{"formula": "cubic IrAl2", "sg": "No. 225", "case": "under uniaxial strain of +1% in the [111] direction", "xc": "r2SCAN-L", "density of states within about 0.2 eV of the Fermi level [states/eV per atom]": 0.423, "mean Fermi velocity [10⁵ m/s]": 8.416, "energy relative to the unstrained cell [meV/atom]": 0.544, "uniaxial stress, positive in tension [GPa]": 1.129}
{"formula": "rhombohedral ScZn3AlO6", "sg": "No. 160", "case": "-0.75% equibiaxial strain in (11-20)", "xc": "r²SCAN", "volume [Å³/atom]": 11.1}